Q: What does r²SCAN ΔSCF on r²SCAN+rVV10 geometries give for a Zr atom (in C6H18N3Zr; bonded to 3 N, and to 2 O of the surface) of the adsorbed product of the step O-H* + Zr(NMe2)4 → O-Zr(NMe2)3* + HNMe2 on hydroxylated wurtzite ZnO(10-10) bearing terminal OH, bridging OH and H2O at 3.0, 3.0 and 3.0 per nm² respectively (coverage 0.75 per nm²) (remark: not checked against measurements; the product may have lower forms; less sure for a transition metal in a compound)?
A: The core-level Zr 3d5/2 binding-energy shift relative to Zr bonded to 4 N in gaseous Zr(NMe2)4 is -0.15 eV, the initial-state part of the Zr 3d5/2 shift (relative to Zr bonded to 4 N in gaseous Zr(NMe2)4) is 0.53 eV and the final-state (screening) part of the Zr 3d5/2 shift (relative to Zr bonded to 4 N in gaseous Zr(NMe2)4) is -0.68 eV.

Task: estimate the r²SCAN+rVV10 result for one W atom on free-standing monolayer 1T-TiS2 with one S vacancy in the upper face (remark: not checked against measurements; a lower path may be missing; assumes that the spin changes freely; at its deepest site the atom has taken the place of one Ti, which it pushed off).
Answer: out-of-plane migration barrier through the layer, starting at the deepest site 2.14 eV

Task: estimate the HSE06 result for Cl on O's site in amorphous Ga-Zn oxide (Ga:Zn = 5:1) (at an O site originally bonded to Ga at 1.79 Å, Ga at 1.88 Å, Ga at 1.91 Å) (remark: a learned potential made the glass; not checked against measurements; one site in one model; the ion has left its site, so it's more like an interstitial near a neutral vacancy).
Answer: transition level ε(1+/1-) measured down from the CBM 0.71 eV

Q: What does PBEsol ΔSCF on HSE06+D3(BJ) geometries give for a Hf atom (bonded to 6 O at 1.94 to 2.55 Å; 1.9 Å from the defect's centre; 2.4 Å into the amorphous HfO2 from the interface) at an O vacancy (charge 0; 4.2 Å into the amorphous HfO2 from the interface) in a stack of a-HfO2-coated WSe2 monolayer (remark: atoms' shifts narrowly missed their lab check; one small model of the interface; the frozen core made Hf's shifts 21% too large in test molecules)?
A: The Hf 4f CLS vs. mean BE inside defect-free a-HfO2 is -0.71 eV, the Hf 4f binding energy shift due to initial-state effects, relative to the line averaged over the interior of the amorphous HfO2 before the defect is introduced is -0.32 eV and the Hf 4f binding energy shift arising from final-state effects, relative to the average line inside the amorphous HfO2 in the absence of the defect is -0.39 eV.

Task: estimate the PBEsol result for the band of the bend of OH bonded to two Hf (the 4th highest in wavenumber of 4 such; one mode per cell) at the reacting site before the step O-H* + HfCl4 → O-HfCl3* + HCl on amorphous HfO2 with 6.7 OH per nm² (1.2 nm² cell) (remark: not checked against measurements; one small patch, and a learned potential made the glass; less sure, as it couples to atoms that were held).
Answer: infrared band strength per cell for out-of-plane polarisation 22 km/mol

Q: What does r²SCAN+rVV10 give for an Al atom (bonded to 3 C, and to 3 W of the surface) of intact adsorbed AlEt3 on bare W(110) (coverage 0.88 per nm²) (remark: at best metastable, as a reacted form is lower)?
A: The min. Al-C bond distance is 1.99 Å, the max. Al-C bond distance is 2.16 Å, the closest Al–W contact distance to the surface is 2.63 Å, the longest adsorbate–surface Al–W bond is 2.70 Å and the perpendicular height above the outermost heavy atom of the adsorbate-free substrate is 2.1 Å.

Task: estimate the r²SCAN on PBEsol geometries result for hafnium atoms randomly occupying molybdenum lattice sites in Mo (molybdenum) [Im-3m] (12.0 per 100 lattice sites).
Answer: DOS at EF 0.49 states/(eV atom)

Task: estimate the RPBE at r²SCAN's lattice result for the B_Ge–Sb_Si center in zinc-blende Si0.5Ge0.5 (an ordered alloy, charge 0, C3v symmetry).
Answer: mean B–Si distance over 3 neighbors of the defect B atom in a 64-site cell with one k-point 2.070 Å

Task: estimate the LAK on r²SCAN geometries result for a Ga atom (bonded to 4 O and 1 H; to 4 O without the defect; 1.92 Å from the defect) at an O vacancy holding one H (charge -1; as H on metal; the missing O was bonded to 1 In and 2 Ga; nearest metals In at 1.8 Å, Ga at 1.8 Å, Ga at 2.4 Å, Ga at 3.2 Å and Ga at 3.3 Å) in amorphous mixed oxide of indium, gallium and zinc in the atomic proportions 1:4:1 (remark: such values missed their lab check; a learned potential made the glass; metals trap two of the electrons, and in HSE06 such forms are almost never as stable as charge +1).
Answer: ⁷¹Ga quadrupole coupling constant (C_Q) -14.0 MHz

Q: What does HSE06 give for a vanadium dopant on an aluminum site in ordered In0.25Al0.75P [P-43m] (an ordered alloy) (remark: less sure for a partly filled d or f shell; the host's gap may be too narrow; this method missed its lab check)?
A: The transition level ε(1+/0) measured from the VBM is 0.12 eV, the transition level ε(1+/0) measured down from the CBM is 2.28 eV, the transition level ε(0/1-) measured from the VBM is 1.81 eV and the transition level ε(0/1-) measured down from the CBM is 0.59 eV.

Q: What does r²SCAN give for an O atom (bonded to 1 Ga and 3 Zn; 2.73 Å from the defect) at interstitial H (charge -1; as H on metal; nearest metals Zn at 1.6 Å, Zn at 1.7 Å, Zn at 2.3 Å, Zn at 2.5 Å and Ga at 2.9 Å) in amorphous Ga-Zn oxide (Ga:Zn = 1:2) (remark: not checked against measurements; a learned potential made the glass; usually not the lowest form at this charge; without the cell's charged background, about 0.2 eV higher per unit of positive charge; with the core hole its sign may differ)?
A: The initial-state O 1s core-level binding energy shift relative to the O average in the defect-free film is 0.31 eV and the initial-state contribution to the O 1s binding energy shift, referenced to the same atom with no defect present is -0.08 eV.

Task: estimate the r²SCAN+rVV10 result for a (001) slab in vacuum with 4 cation layers cleaved from bulk α-PbO2-type GeO2 (space group Pbcn) (indexed on a 4.3 × 5.3 × 4.8 Å cell, bare) (remark: not checked against measurements).
Answer: γ_surf (mean of both faces) 1.72 J m⁻² and energy difference ΔE relative to the bulk tetragonal rutile (P42/mnm) phase 713.5 meV per cation

Q: What does r²SCAN+rVV10 give for the band of the antisymmetric C-H stretch of CH2 bonded to C and N (the lower in wavenumber of 2 such; one mode per cell) at the reacting site before the step O-H* + (O)2Hf(NEtMe)2* → (O)3Hf(NEtMe)* + HNEtMe (earlier: Hf(NEtMe)4 binds at O-H and loses NEtMe as HNEtMe, then the grafted group loses NEtMe as HNEtMe to another O-H) on a-SiO2 surface at a coverage of 4.1 OH/nm² (1.5 nm² cell) (remark: such values missed their lab check in r2SCAN+rVV10; one small patch, and a learned potential made the glass)?
A: The ω_harm is 2964 1/cm, the anharmonic wavenumber ν̃_anh (Morse approximation) is 2826 1/cm and the harmonic frequency with H replaced by D is 2198 1/cm.

Task: estimate the rev-vdW-DF2 result for cyclo[C(CH3)CH(O)CHCCH](ads) + O(ads) → cyclo[C(CH3)CCCHCH(O)](ads) + OH(ads) on Ir(100) (remark: this method missed its lab check).
Answer: Ea relative to separately adsorbed reactants 1.32 eV

Q: What does r²SCAN on HSE06 geometries give for B on Ga's site next to Mn on Ga's site in wurtzite GaN [P63mc] (charge -1, spin 5/2, about C1 symmetry, nucleus: Ga with 4 N at 1.91 to 1.96 Å, 3.17 Å from the atom with the most spin, mean of 2 alike) (remark: the isotropic part lacks core polarization; in a test radical the isotropic part was over 25% off the all-electron value)?
A: The ⁶⁹Ga isotropic hyperfine coupling is 10.1 MHz and the Ga-69 dipolar hyperfine constant A_dip (A∥ = A_iso + 2A_dip) is 0.62 MHz.

Q: What does r²SCAN on r²SCAN+rVV10 geometries give for a surface O atom (bonded to H and 2 Zr, and to Hf of the adsorbate; 0.2 Å above the adsorbate-free surface's top heavy atom) beside the adsorbed product of the step O-HfCl3* + H2O → O-HfCl2(OH)* + HCl (earlier: HfCl4 binds at O-H and loses Cl as HCl) on surface-hydroxylated m-ZrO2(001) (7.5 OH_br/nm²) (coverage 0.93 per nm²) (remark: the product may have lower forms)?
A: The Bader charge on O in the ground state is -1.39 e and the O Bader charge (core-hole state, incl. hole charge) is -0.88 e.

Task: estimate the LAK on r²SCAN geometries result for an O atom (of a hydroxyl; neighbours Ga at 1.87 Å (which has 4 O), Zn at 2.16 Å (5 O); H at 0.971 Å; 0.97 Å from the defect) at interstitial H (charge -1; as a hydroxyl; nearest metals Ga at 2.3 Å, Zn at 2.6 Å, Zn at 2.7 Å, Ga at 2.7 Å and Ga at 3.4 Å) in amorphous GaZnO_x (Ga/Zn = 1/5) (remark: such values missed their lab check; a learned potential made the glass; metals trap two of the electrons, and in HSE06 such forms are almost never as stable as charge +1).
Answer: ¹⁷O quadrupolar coupling constant C_Q -6.85 MHz and quadrupolar asymmetry 0.45

Task: estimate the HSE06 on r²SCAN+rVV10 geometries result for an SnS-type monolayer of SiGeSeTe (Si and Se above, Ge and Te below) (relaxed from a polar start) (remark: not checked against measurements; another form is lower than the polar one).
Answer: in-plane polarization P_2D 501 pC/m, electrostatic potential jump across the slab, top minus bottom vacuum -0.434 V and effective charge per metal atom averaged over the polar displacement 5.0 e

Q: What does r²SCAN give for the B_C–Mg_C center in C (carbon) [Fd-3m] (charge -1, C3v symmetry, local vibrational mode: the only one, 2-fold degenerate)?
A: The harmonic vibrational wavenumber is 1395 1/cm, the wavenumber ν̃ in the harmonic approximation from the smaller displacement set of the XC functional comparison is 1406 1/cm and the ω_harm (defect B: ¹¹B → ¹⁰B) is 1419 1/cm.

Task: estimate the HSE06 ΔSCF on r²SCAN+rVV10 geometries result for an O atom (in O4Ru; bonded to Ru) of reacted RuO4 (inserted into a surface bond) on Cl-covered Ge(100)-p(2×1) with all dimers doubly occupied (one Cl per dimer Ge) (coverage 0.78 per nm²) (remark: not checked against measurements; other products may be lower; less sure, as electrons probably drifted into a level that the hole pulls down).
Answer: O 1s binding energy minus that of O bonded to Ru in gaseous RuO4 -2.87 eV

Q: What does rev-vdW-DF2 give for the reaction cyclo[CH(SiCl3)CHCHCHCH]* → (Cp)* + SiCl3* on Si-terminated Mo5Si3(110)?
A: The d(Si–C) at the transition state for the bond being cleaved is 2.46 Å, the TS imaginary mode frequency with a frozen slab (absolute value) is 195 1/cm, the total net Bader charge of the adsorbed species in the TS geometry is -1.73 e and the ZPE(TS) − ZPE(reactant state) is -0.09 eV.

Task: estimate the r²SCAN with half a core hole result for an O atom (neighbours In at 2.11 Å (which has 6 O), In at 2.13 Å (6 O), In at 2.20 Å (5 O), In at 2.35 Å (6 O); 2.3 Å from the defect) at an O vacancy (charge +2; the missing O was bonded to 4 In; nearest metals In at 2.1 Å, In at 2.3 Å, In at 2.6 Å, In at 2.7 Å and In at 3.3 Å) in amorphous In2O3 (a-In2O3) (1 eV broadening, energy scale calibrated to ZnO's measured peak) (remark: such values missed their lab check; a learned potential made the glass).
Answer: O K-edge XANES onset energy at σ = 0.25 Mb 531.36 eV, centre of gravity of the oxygen K-edge X-ray absorption spectrum over 528–548 eV 538.53 eV, X-ray absorption peak energy Ep (O K edge, 1st of 4 peaks) 533.6 eV, O K-edge photoabsorption peak location (no. 2 of 4) 537.8 eV, oxygen K-edge NEXAFS peak position (3rd peak out of 4) 539.9 eV and 4th peak energy in O K-XANES (of 4 peaks) 543.1 eV

Task: estimate the r²SCAN result for the Zn_Al–v_Al center in 2H-aluminum nitride (in its lowest form at each charge) (remark: the spin is unsure; not checked against measurements).
Answer: lowest principal elastic dipole moment at charge 0 (positive sign: defect expands the lattice) 10.2 eV, middle principal value of the elastic dipole tensor Pij at q = 0 (positive = expands the crystal) 12.1 eV and P1 in the 0 charge state (elastic dipole principal values ordered P1 ≥ P2 ≥ P3, positive for dilatation of the crystal) 12.7 eV

Task: estimate the HISS result for O_i near the SiO2/Al0.25Ga0.75N interface, both polar faces of Al0.25Ga0.75N (0.4 Å into the amorphous SiO2 from interface 2, the N face, (000-1), of Al0.25Ga0.75N against SiO2, bonded to 1 N + 1 Si at charge +1, bonded to 1 Al + 1 Ga + 1 Si at charge -2) (remark: one site in one model; a metastable level in HSE06; not converged with the cell's size; the same calculation in HSE06 missed its lab check).
Answer: thermodynamic charge-state transition energy (-1/-2) from the valence band top of Al0.25Ga0.75N 3.03 eV